{"compound": "orthorhombic Fe5Mn3", "space_group": "Cmmm", "method": "r²SCAN", "mass density [g/cc]": 7.47, "ΔE vs. competing phases [meV per atom]": 83, "cohesive energy (E_coh) [eV per atom]": 4.04, "DOS at E_F [per eV per atom]": 0.63}